| compound | symmetry | system | functional | remark | ΔEf [eV atom⁻¹] | experiment |
|---|---|---|---|---|---|---|
| CoNa3O2 | P42/mnm, No. 136 | - | r²SCAN | - | -1.26 | - |
| BiSnSc4N2 | P-6m2, No. 187 | - | GGA-PBEsol | - | -1.35 | - |
| SnCrAgSe4 | Imma, No. 74 | - | PET-OMat-S (machine-learned potential) | - | -0.40 | - |
| GaMn4Hf5 | P4/mmm, No. 123 | - | MACE-MPA-0 (machine-learned potential) | - | -0.25 | - |
| BaSeAsPO8 | Cm | - | r2SCAN+D3(BJ) | doubtful: it includes the strain energy of another functional's geometry | -1.77 | - |
| Ni4PdCu5La2 | Cmmm, No. 65 | - | MACE-MPA-0 (machine-learned potential) | - | -0.29 | - |
| RuTiScLaO6 | R3, No. 146 | - | DFT-LDA | doubtful: it includes the strain energy of another functional's geometry | -3.05 | - |
| HfZrSe6 | P-1 | - | rVV10 | - | -0.99 | - |
| PtBa2Si | Amm2, No. 38 | - | SG4 | doubtful: it includes the strain energy of another functional's geometry | -0.63 | - |
| LaAgF4 | P4/mmm | - | r2SCAN+D3(BJ) | - | -3.33 | - |
| In8Cu2Li2As3PS8 | Pm, No. 6 | - | GGA-PBEsol | - | -0.52 | - |
| SnGaTi2Ge2 | P1, No. 1 | - | MACE-MPA-0 (machine-learned potential) | - | -0.35 | - |
| Al3Ga3P2As4 | Pm, No. 6 | - | optB88-vdW | doubtful: it includes the strain energy of another functional's geometry | -0.49 | - |
| Ga2In2Se5Te | Cm, No. 8 | - | BEEF-vdW | doubtful: it includes the strain energy of another functional's geometry | -0.43 | - |
| Mn2LaSiN | Cmcm, No. 63 | - | GGA-PBEsol | not the ground state | -0.80 | - |
| Al2Ti8CN5 | P-3m1, No. 164 | - | HSE | - | -1.48 | - |
| Mg2CaBaP2H2 | Imma, No. 74 | - | PET-OMat-S (machine-learned potential) | - | -0.77 | - |
| VTi3C3 | Cmcm, No. 63 | - | r²SCAN | - | -0.87 | - |
| Pt4Si | P4/nmm | - | HSE | doubtful: it includes the strain energy of another functional's geometry | -0.56 | - |
| WMnAl2O8 | Cmmm, No. 65 | - | AM05 | doubtful: it includes the strain energy of another functional's geometry | -2.34 | - |
| Cu2I4BrCl | Pm, No. 6 | - | r²SCAN | - | -0.38 | - |
| rutile-type WO2 | - | - | r²SCAN | - | -2.02 | WO2 (P21/c): formation enthalpy = -570 kJ/mol (298 K) |
| Ga2S2Te | R-3m, No. 166 | 2D sheet, 1 layer thick | r2SCAN+D4 | - | -0.45 | - |
| AlV5 | Cmmm, No. 65 | - | vdW-DF2 | - | -0.11 | - |
| Cs3BAs2 | C2/c, No. 15 | - | GGA-PBEsol | - | -0.35 | - |
| VTi7CN7 | R3m, No. 160 | - | TM | doubtful: it includes the strain energy of another functional's geometry | -1.64 | - |
| Ga7AlGe4O20 | P2, No. 3 | - | LAK | doubtful: it includes the strain energy of another functional's geometry | -2.18 | - |
| Sn3Co4Mn4Ti4Ge | P-43m, No. 215 | - | r2SCAN+rVV10 | - | -0.23 | - |
| AlHg2AgTe4 | I-42m, No. 121 | - | GGA-PBEsol | - | -0.22 | - |
| YbCuBi | P63mc | - | r²SCAN | doubtful | -0.55 | - |
| Pt3NiCo8W4 | I4/mmm, No. 139 | - | r²SCAN | - | 0.08 | - |
| Nb3Ta5Ba2O12 | Fmmm, No. 69 | - | vdW-DF-C09 | doubtful: it includes the strain energy of another functional's geometry | -2.76 | - |